Computed values

DFT (r2SCAN) run on amorphous InGaZnO4 (cooled at 270 K/ps), O atom (neighbours Ga at 1.83 Å (which has 4 O), In at 2.15 Å (4 O), In at 2.22 Å (6 O), In at 2.31 Å (5 O); 2.43 Å from the defect) at an O vacancy (charge +1; the missing O was bonded to 2 In, 1 Ga and 1 Zn; nearest metals In at 1.9 Å, Zn at 2.3 Å, In at 2.8 Å, Ga at 3.3 Å and Ga at 3.4 Å) (remark: a learned potential made the glass; it may ionize in a larger cell; this form is never the stable one in HSE06) finished: s-channel spin population in the atom's projector augmented-wave sphere = 0.010 electrons, l = 1 projected spin population in the atom's PAW augmentation sphere = 0.066 electrons